DFT results

crystal  theory  remark  result
amorphous Si oxynitride with 68% N  r2SCAN with HSE06's shift  a learned potential made the glass  calculated Tauc gap 5.02 eV; refractive index n at λ = 633 nm 1.860
As10Ge10Sb35Se45 glass  r2SCAN with HSE06's shift  a learned potential made the glass; this method failed a lab check: Tauc gap, between like materials  calculated Tauc gap 0.973 eV
Si0.5Mg0.23Sr0.21B0.06OxNy glass (N/(N+O) = 0.1)  r2SCAN with HSE06's shift  a learned potential made the glass  calculated Tauc gap 5.87 eV; refractive index n at λ = 633 nm 1.644
amorphous Zn68W20Ge12 oxide  r2SCAN with HSE06's shift  a learned potential made the glass  calculated Tauc gap 3.86 eV; refractive index n at λ = 633 nm 1.954
Zr0.92La0.08OxNy glass (N/(N+O) = 0.05)  r2SCAN with HSE06's shift  a learned potential made the glass  calculated Tauc gap 4.29 eV; refractive index n at λ = 633 nm 2.220
amorphous Ge30Te39S26Se5  r2SCAN with HSE06's shift  a learned potential made the glass; this method failed a lab check: Tauc gap, between like materials  calculated Tauc gap 0.650 eV
amorphous Zr50Bi41Te9 oxide  r2SCAN with HSE06's shift  a learned potential made the glass  calculated Tauc gap 3.71 eV; refractive index n at λ = 633 nm 2.256
Hf0.73Lu0.16Al0.11O1.865 glass  r2SCAN with HSE06's shift  a learned potential made the glass  calculated Tauc gap 5.55 eV; refractive index n at λ = 633 nm 2.026
Al0.5Si0.28P0.12B0.1O1.76 glass  r2SCAN with HSE06's shift  a learned potential made the glass  calculated Tauc gap 6.64 eV; refractive index n at λ = 633 nm 1.528
As20Ge44Sb6Se30 glass  r2SCAN with HSE06's shift  a learned potential made the glass; this method failed a lab check: Tauc gap, between like materials  calculated Tauc gap 0.570 eV
Si0.5P0.3B0.2O2.05 glass  r2SCAN with HSE06's shift  a learned potential made the glass  calculated Tauc gap 7.77 eV; refractive index n at λ = 633 nm 1.501
amorphous Ti83Al17 oxide  r2SCAN with HSE06's shift  a learned potential made the glass  calculated Tauc gap 4.11 eV; refractive index n at λ = 633 nm 2.330